Computed values

CdBi2 [#139], on the lattice of Bi2Pd by PBE+D3(BJ) => mean distance to the nearest neighbour 3.101 Å, mean distance from the Cd site to its 8 nearest neighbours 3.101 Å
NbWS2Se2 [P-6m2] by GFN1-xTB (tight binding) => volume 17.4 Å³/atom
MgPbSe2 [#187] by rVV10 => formation energy -0.64 eV/atom
SmS [#225], -2% uniaxial strain along [110] by PBEsol => density 6.647 g/cm³, mean distance to the nearest neighbour 2.831 Å, shortest distance from Sm to its first shell of neighbours 2.831 Å, longest distance from Sm to its first shell of neighbours 2.845 Å, mean transverse strain 0.535 % [lab value: unstrained SmS (Fm-3m): density = 5.69 g/cm³]
In2Ga3YN6 [P3m1], -1.5% biaxial strain in the (0001) plane by HSE06@PBE => computed band gap 1.62 eV
RbBr [#221], +2% biaxial strain in the (001) plane by PET-OMat-S+D3(BJ) (machine-learned potential) => energy relative to the unstrained cell 3.384 meV/atom, mean in-plane stress, positive in tension 0.755 GPa
6H-ZnS by PBE => computed band gap 2.03 eV [lab value: band gap = 3.84 eV (6H)]
HgBr [#139], -0.8% uniaxial strain along [100] by r²SCAN => electron effective mass 0.35 m_e